{"formula": "orthorhombic RhAsSe", "sg": "#29", "xc": "PBEsol", "shear modulus (Hill average) [GPa]": 88.97, "Young's modulus (Hill average) [GPa]": 223.2, "Poisson's ratio (Hill average)": 0.254, "longitudinal speed of sound in a polycrystal [km/s]": 5.732, "transverse speed of sound in a polycrystal [km/s]": 3.291}